Calculated properties

The reaction O-H* + GaCl3 → O-GaCl2* + HCl at a full inhibitor layer of (dimethylamino)trimethylsilane (bound by SiMe3(NMe2) + H* → SiC3H9* + C2H7N; 2.5 per nm²), less one molecule per cell, on a-HfO2 with a surface OH coverage of 6.7 per nm² (1.19 nm² cell) was studied in ωB97M-V//r²SCAN+rVV10 (remark: not checked against measurements; from a constrained structure, not a true saddle; one patch of a glass that a learned potential made; the true top may be higher), where its transition-state level, with the zero of energy at the separated reactants equals -1.43 eV and its change in transition-state energy on inhibition, inhibited minus uninhibited, most favourable site on each surface equals -0.27 eV. Within optB88-vdW//r²SCAN+rVV10, (1,3-cyclohexadiene)(p-cymene)ruthenium adsorbed on a full inhibitor layer of butanethiol (bound by BuSH → C4H9S* + ½ H2; 5.6 per nm²) on clean (100)-oriented TiN surface (1.78 nm² cell) (remark: not checked against measurements; its electronic state is in doubt; the reference layer relaxed to a lower form) is found to have an E_ads of the molecule (negative = bound) of -0.75 eV. Within r²SCAN+rVV10, the reaction Mo(MeCp)(CO)2(NO) → Mo(MeCp)(CO)(NO)* + CO (Mo(MeCp)(CO)2(NO) = dicarbonyl(methylcyclopentadienyl)(nitrosyl)molybdenum) at a full inhibitor layer of acetic acid (bound by AcOH + OH* → C2H3O2* + H2O; 3.4 per nm²), less one molecule per cell, on amorphous SiO2 with 4.1 OH per nm² (1.45 nm² cell) (remark: not checked against measurements; an unconfirmed saddle; one patch of a glass that a learned potential made; the slab has a lower form) is found to have a transition-state level, with the zero of energy at the separated reactants of 1.11 eV, an energy barrier with respect to the adsorbed state of 1.89 eV and a change in transition-state energy on inhibition, inhibited minus uninhibited, most favourable site on each surface of 0.31 eV.